Formula	Space group	Case	Functional	Remark	Result
amorphous indium gallium zinc oxide with an atomic ratio of In:Ga:Zn = 3:2:1	-	O atom (neighbours Ga at 1.88 Å (which has 3 O), Zn at 1.93 Å (4 O), In at 2.14 Å (6 O); 2.49 Å from the defect) at an O vacancy holding one H (charge -1; as H on metal; the missing O was bonded to 2 In and 2 Ga; nearest metals Ga at 1.6 Å, In at 2.1 Å, Ga at 2.2 Å, In at 2.8 Å and Zn at 3.4 Å)	LAK ΔSCF on r²SCAN geometries	not checked against measurements; a learned potential made the glass; it may ionize in a larger cell; metals trap two of the electrons, and in HSE06 such forms are almost never as stable as charge +1; without the cell's charged background, about 0.2 eV higher per unit of positive charge	O 1s binding energy relative to the average for oxygen in the defect-free film -0.60 eV
single Au atom on suspended 1H-MoS2 monolayer with a nearest opposite-face pair of S vacancies at 6% biaxial tension	-	TS for passing through the sheet	r²SCAN+rVV10	-	distance from the sheet's mid-plane 1.44 Å; electrons lost by Au according to Bader charge analysis -0.47 e; Hirshfeld moment on Au 0.06 μB; M_tot 1 μB; r_min(Au–Mo) 2.67 Å; ΔE_def(sheet) 0.41 eV
MgZn3Se4	P-43m	interstitial Cr, an ordered alloy	DFT (r2SCAN)	a lower state may be missing	no. of unpaired electrons for defect charge +2 4; no. of unpaired electrons for defect charge +1 5; on-site magnetic moment of Cr in the +2 charge state, integrated over the PAW sphere 3.41 μB; on-site magnetic moment of Cr in the +1 charge state, integrated over the PAW sphere 3.70 μB
isolated Cu adatom on Cu-doped Al(111) (25% substitution in the first layer)	-	-	r²SCAN+rVV10	this method missed its lab check on metal adatoms; the adatom is partly embedded, or the surface buckles under it; the added element's arrangement is assumed	adsorption energy relative to the free atom (negative = bound) -3.725 eV
amorphous Si3N4 with 4.3 NH2 and 4.3 NH per nm²	-	Si atom (in a molecule with no bond to the surface; bonded to 2 N and 2 C) of intact adsorbed SiMe2(NMe2)2, coverage 0.86 per nm²	r²SCAN on r²SCAN+rVV10 geometries	one small patch, and a learned potential made the glass; the surface is metastable, as it has a lower form	Bader charge on Si in the ground state 2.93 e; Bader charge on Si in the core-hole state, including the charge of the hole 2.41 e; increase in the adsorbate's Bader electron population with the core hole (an overestimate of the charge transfer) 0.06
scandium aluminum nitride (ScAl7N8)	Cm	Au interstitial, ordered alloy, at the chemical-potential limit that minimizes the defect formation energy, μ_Au = 0 eV referenced to the element	r²SCAN with HSE06 band edges	a lower state may be missing; not checked against measurements	formation energy at the VBM for charge state +2 3.15 eV; formation energy at the VBM for charge state +1 3.12 eV; formation energy at the VBM for charge state 0 7.12 eV; formation energy at the VBM for charge state -1 10.99 eV; formation energy at the VBM for charge state -2 16.17 eV; formation energy at the VBM for charge state -3 21.57 eV
IrCp(CO)2 adsorbed on Ir(111) precovered with 5.6 NH per nm²	-	surface cell area 1.61 nm²	RPBE//rev-vdW-DF2	the same calculation in rev-vdW-DF2 missed its lab check on clean surfaces; the layer rearranges into a lower form than its reference; the layer has a lower arrangement that the search missed; the search may have missed a lower arrangement of the layer	E_ads (negative if bound) -0.34 eV
wurtzite GaN	P63mc	Zn on Ga's site next to Zn on Ga's site, charge -1, spin 1/2, about Cs symmetry, nucleus: Ga with 4 N at 1.92 to 1.95 Å, 3.7 Å from the atom with the most spin, mean of 2 alike	hybrid DFT (HSE06)	-	⁶⁹Ga quadrupole coupling constant -6.61 MHz; quadrupole asymmetry parameter 0.16; integrated spin magnetization in the atom's Voronoi volume -0.002 electrons; net s-electron spin within the atom's projector augmented-wave sphere -0.001 electrons; net p-electron spin within the atom's projector augmented-wave sphere -0.002 electrons; d-orbital spin population in the atom's PAW sphere 0.001 electrons
initially bare AlN(10-10), after adsorbing 13.0 Cl per nm²	-	0.93 nm² cell	RPBE//r²SCAN+rVV10	a rebuilt layer, which a real surface needn't reach	vacuum level shift relative to the unmodified surface, referenced to the electrostatic potential deep in the slab 2.43 eV
zincblende boron nitride	-	H interstitial neighboring a B-site vacancy, charge 0, spin 1, about C3v symmetry, nucleus: N with 4 B at 1.56 to 1.58 Å, 2.45 Å from the atom with the most spin, mean of 3 alike	hybrid DFT (HSE06)	-	net p-electron spin within the atom's projector augmented-wave sphere 0.026 electrons
amorphous indium gallium zinc oxide with an atomic ratio of In:Ga:Zn = 1:3:6	-	Zn atom (neighbours O at 1.85, 1.90 and 1.92 Å; nearest metal Zn at 3.07 Å; 2.31 Å from the defect) at an O vacancy (charge +2; the missing O was bonded to 1 Ga and 3 Zn; nearest metals Zn at 2.3 Å, Zn at 2.5 Å, Zn at 2.6 Å, Ga at 2.8 Å and Zn at 3.2 Å)	DFT (r2SCAN)	not checked against measurements; a learned potential made the glass; includes a lasting rearrangement of the glass; without the cell's charged background, about 0.2 eV higher per unit of positive charge; with the core hole its sign may differ	ΔEB(Zn 1s, initial state) with respect to the pristine-film Zn average 0.95 eV; initial-state Zn 1s core-level binding energy shift relative to the same atom in the defect-free structure 1.22 eV
N vacancy close to the GaN(0001)/Al2O3 interface	-	depth 1.5 Å in the GaN, Ga-polar (0001) face against Al2O3, interface 1	hybrid DFT (HSE06)	one site in one model; a metastable level; the defect moves or rebonds away from this site; includes a wider rearrangement of the stack; a lower state of another sort isn't counted; this method missed its lab check	thermodynamic charge-state transition energy (+3/+2) from the valence band top of GaN 2.05 eV
alpha-Al2O3	R-3c	Bi on Al's site, net spin 1 μB at charge +1 and 0 μB at charge 0	HISS	such values missed their lab check	energy released on relaxing charge state +1 from the equilibrium geometry of charge state 0 to its own 1.25 eV; S (q = +1, from the q = 0 geometry) 25; effective phonon energy ħΩ in charge state +1, along the +1/0 configuration coordinate 39 meV; energy released on relaxing charge state 0 from the equilibrium geometry of charge state +1 to its own 1.37 eV; S (q = 0, from the q = +1 geometry) 28; effective phonon energy ħΩ in charge state 0, along the +1/0 configuration coordinate 40 meV
rearranged m-ZrO2(001) slab with HF adsorbed on the bare surface at an areal density of 8.4 nm⁻²	-	removal of one surface atom as H2O(g), 1.07 nm² surface cell	HSE06//r²SCAN+rVV10	not checked against measurements; a rebuilt layer, which a real surface needn't reach; an upper bound	E_rem, lowest value among the sites found, any ligands sourced from the surface 0.56 eV
anatase titania	-	substitutional Ni impurity at the Ti site, charge +1, spin 1/2, about Cs symmetry, nucleus: Ti with 6 O at 1.93 to 1.98 Å, 5.55 Å from the atom with the most spin	r²SCAN on HSE06 geometries	hardly checked against measurements for such a metal; a lower, rearranged state exists; in a test radical the isotropic part was over 25% off the all-electron value	isotropic part of the ⁴⁷Ti hyperfine tensor 0.66 MHz; axial component of the ⁴⁷Ti hyperfine tensor, (A∥ − a_iso)/2 0.12 MHz
α-quartz silicon dioxide	-	substitutional S impurity at the O site neighboring a substitutional B impurity at the Si site, charge +2, spin 1/2, about C1 symmetry, nucleus: O with 2 Si at 1.60 to 1.65 Å, 2.97 Å from the atom with the most spin	hybrid DFT (HSE06)	-	¹⁷O principal hyperfine coupling constant (smallest in magnitude) -7.31 MHz; oxygen-17 hyperfine interaction tensor eigenvalue with the middle absolute value -7.46 MHz; ¹⁷O A-tensor eigenvalue of largest magnitude -13.4 MHz; core correction A1c to the ¹⁷O Fermi-contact hyperfine coupling 1.17 MHz
a shorted capacitor of wurtzite Ga0.67Sc0.33N (0001) between N-ended VN(111) electrodes	-	8 cation planes thick, ordered alloy with zigzag chains of the rarer cation, rock-salt VN strained to fit the film, abrupt single-domain model	r²SCAN+rVV10	not checked against measurements; an electrode reconstructed	out-of-plane internal field E_int in the film (positive if parallel to the polarization) -2.0 MV/cm
reaction Co(CH2CHCH2)(CO)3(g) + 3/2 HCHO(g) → Co(s) + 3/2 C2H2(g) + 9/2 CO(g) + 5/2 H2(g)	-	-	RPBE//rev-vdW-DF2	this method missed its lab check, putting depositions too far uphill	reaction energy from total electronic energies 5.86 eV; ΔG_rxn (200 °C, each gas at 1 bar) 1.17 eV; ΔG_rxn (300 °C, each gas at 1 bar) 0.34 eV; ΔG_rxn (400 °C, each gas at 1 bar) -0.48 eV
HfZrO4	Pc	Al on Hf's site next to Al on Hf's site, polar orthorhombic phase, Hf and Zr in alternate (001) planes, charge -1, spin 1/2, about C1 symmetry, nucleus: O with 1 Al at 1.86 Å, 1 Zr at 2.17 Å and 1 Hf at 2.26 Å, 2.86 Å from the atom with the most spin	hybrid DFT (HSE06)	this charge is never the stable one	¹⁷O principal hyperfine coupling constant (smallest in magnitude) -0.65 MHz; oxygen-17 hyperfine interaction tensor eigenvalue with the middle absolute value -0.77 MHz; ¹⁷O A-tensor eigenvalue of largest magnitude -17.1 MHz; core correction A1c to the ¹⁷O Fermi-contact hyperfine coupling 4.45 MHz
4H-silicon carbide	-	substitutional Sc impurity at the Si site neighboring a substitutional Mg impurity at the Si site, 4H polytype, charge +1, spin 2, on the hexagonal site of Si and the quasi-cubic site of Si, about Cs symmetry, nucleus: Si with 4 C at 1.86 to 1.89 Å, 5.98 Å from the atom with the most spin, mean of 2 alike	r²SCAN on HSE06 geometries	the ground state is unsure	integrated spin magnetization in the atom's Voronoi volume 0.002 electrons
amorphous InZnO_x (In/Zn = 1/2)	-	O atom (bonded to 1 In and 3 Zn; 3.18 Å from the defect) (the lower in shift of 2 such) at an O vacancy holding one H (charge -1; as H on metal; the missing O was bonded to 3 In and 2 Zn; nearest metals In at 1.8 Å, Zn at 2.1 Å, In at 2.3 Å, In at 2.8 Å and Zn at 2.9 Å)	DFT (r2SCAN)	not checked against measurements; a learned potential made the glass; it may ionize in a larger cell; metals trap two of the electrons, and in HSE06 such forms are almost never as stable as charge +1; without the cell's charged background, about 0.2 eV higher per unit of positive charge; with the core hole its sign may differ	ΔEB(O 1s, initial state) with respect to the pristine-film O average 0.19 eV; initial-state O 1s core-level binding energy shift relative to the same atom in the defect-free structure 0.12 eV
aluminum arsenide	F-43m	[11-2] shear on (111) at fixed hydrostatic p = 4 GPa, other σij relaxed, σ and ε taken with respect to the unsheared state at p	DFT (r2SCAN)	-	effective elastic constant of the slowest sound wave at shear strain γ = 31.5% 6.5 GPa
CH2C(C)CH adsorbed on Al-terminated D023-ZrAl3(110)	-	-	rev-vdW-DF2	-	minimum adsorbate–surface C–Al distance 2.02 Å; minimum adsorbate–surface C–Zr distance 2.25 Å; maximum C–C bond distance in the adsorbate 1.47 Å; intra-adsorbate C–H bond length 1.10 Å
amorphous InGaO_x (In/Ga = 3/1)	-	O atom (bonded to 4 In; 3.19 Å from the defect) at an O vacancy holding one H (charge -1; as H on metal; the missing O was bonded to 4 In; nearest metals In at 1.7 Å, In at 2.3 Å, In at 2.4 Å, In at 2.7 Å and In at 3.2 Å)	DFT (r2SCAN)	such values missed their lab check; a learned potential made the glass; it may ionize in a larger cell; metals trap two of the electrons, and in HSE06 such forms are almost never as stable as charge +1	¹⁷O quadrupole coupling constant (C_Q) 3.72 MHz; η (EFG) 0.70
Al(CH3CH(CH2)CH3)F surface species on RuAl(110) whose outermost layer consists of Al and Ru atoms	-	-	optB88-vdW//rev-vdW-DF2	the same calculation in rev-vdW-DF2 missed its lab check	formation energy ΔEf with respect to solid aluminum and gaseous CH4, HF and H2 -0.76 eV
CH3OH on the (110) surface of molybdenum precovered with 6.2 oxygen atoms per nm²	-	surface cell area 1.12 nm²	r²SCAN+rVV10//rev-vdW-DF2	the same calculation in rev-vdW-DF2 missed its lab check on clean surfaces	E_ads (negative if bound) -1.04 eV; adsorption energy penalty vs. the clean surface (positive = weaker binding) -0.07 eV
an extra Be atom in porous organosilicate glass (SiCOH) with two methyl groups to three Si	-	Fermi level at mid-gap	r²SCAN+rVV10 on r²SCAN geometries	not checked against measurements; the glass is a bond-switching model; no lower charge was tried	lowest-energy charge state 0.00 e
gas-phase abstraction Si(CH3)3(N(CH3)2) + CF3 → Si(CH2)(CH3)2(N(CH3)2) + CHF3	-	-	ωB97X-D3(BJ)	-	internuclear separation of the reacting C–H bond in the first reactant 1.10 Å; Mayer bond order in reactant 1 of the C–H bond involved in the reaction 0.92; net atomic charge on the first reactant's reaction-site C from Hirshfeld population analysis -0.24 e
rutile GeO2	P42/mnm	Rh on Ge's site, net spin 2 μB at charge +1 and 1 μB at charge 0	DFT (r2SCAN)	this method missed its lab check	charge-state transition level (0/+) referenced to the VBM 0.24 eV; charge-state transition level (0/+) under the CBM 2.26 eV
cubic yttrium(III) oxide	-	substitutional Si impurity at the Y site, Y sublattice position coordinated by 6 O atoms, mean separation 2.28 Å, total spin magnetization 0 μB (charge state -1), 1 μB (charge state -2), metastable state of the -2 defect	hybrid DFT (HSE06)	it has rearranged away from the named sites; the host itself traps this carrier about as well	charge-state transition level (2−/−) referenced to the VBM 5.61 eV; charge-state transition level (2−/−) under the CBM 0.04 eV
platinum dialuminide	Fm-3m	substitutional K impurity at the Pt site	RPBE on r²SCAN geometries	not checked against measurements	heat of solution of potassium (references: bulk K and bulk Pt) 5.46 eV
Re_3 adsorbed on bare NiSi(010) in the Pnma setting with b as the shortest cell edge	-	most stable structure found, including reactions with the surface	RPBE	the same calculation in r2SCAN+rVV10 missed its lab check; may include a change of the surface itself; it reacts with the surface, and a lower structure may well be missing; the thin slab distorts; the surface is metastable, as it has a lower form	energy per atom to break the cluster up completely into isolated adatoms on the surface 0.34 eV; E_f/atom, referenced to the bulk metal 0.54 eV; per-atom atomization energy of the supported cluster, to free atoms and the bare surface 6.50 eV